First-principles data

compound & system & theory & E_vac − E_CBM [eV] \\
\hline
BiSb3Te6 & two-dimensional crystal & HSE06 & 4.09 \\